{"formula": "tetragonal BaMnSO2", "sg": "P4/mmm", "xc": "DFT (LDA)", "maximum local spin moment [μ_B]": 2.406}
{"formula": "monoclinic TiSiN2O", "sg": "Cc", "xc": "SevenNet-0+D3(BJ) (machine-learned potential)", "B_0 [GPa]": 86}
{"formula": "orthorhombic ordered NbAs0.5P0.5", "sg": "Imm2", "case": "uniaxial strain ε = -1% along [100]", "xc": "MACE-MPA-0 (machine-learned potential)", "frequency of the lowest Γ-point optical mode (negative values denote imaginary frequencies) [cm⁻¹]": 128.5}
{"formula": "orthorhombic strontium hafnate", "sg": "Imma", "case": "ε_biax = -3% in the (001) plane", "xc": "WC", "volume [Å³/atom]": 13.0}
{"formula": "orthorhombic AuGaZr2O6", "sg": "Pmm2", "xc": "DFT-PBEsol", "effective mass of electrons [m_0]": 0.50}
{"formula": "trigonal ordered Cd0.5Zn0.5Te", "sg": "P3m1", "xc": "DFT-PBE", "remark": "without LO-TO splitting", "highest phonon wavenumber at q = 0 (without LO–TO splitting) [cm⁻¹]": 165}
{"formula": "MgSiP2", "sg": "R-3m", "xc": "DFT-PBEsol", "formation energy [eV per atom]": -0.27}
{"formula": "L11 CoPt", "case": "magnetic moments reversed on every other (11-20) plane", "xc": "DFT-PBE", "remark": "doubtful: it includes the strain energy of another functional's geometry", "ΔE vs. the FM-initialized calculation [meV per Co atom]": 275.9}
{"formula": "rhombohedral Li4TaCo3O8", "sg": "R-3m", "xc": "DFT-PBE", "remark": "doubtful: the gap is so narrow that the bands may be crossed or inverted", "calculated bandgap [eV]": 0.09}
{"formula": "SiGe", "sg": "P63mc", "xc": "Tersoff (force field)", "volume [Å³/atom]": 21.3}
{"formula": "tetragonal HfSnSe4", "sg": "P-4m2", "xc": "DFT-PBEsol", "formation energy [eV per atom]": -0.63}
{"formula": "trigonal SnSi5C6", "sg": "P3m1", "case": "uniaxial strain ε = -2% along [0001]", "xc": "HSE06@PBE", "calculated smallest valence-to-conduction band gap at the same k-point [eV]": 3.573}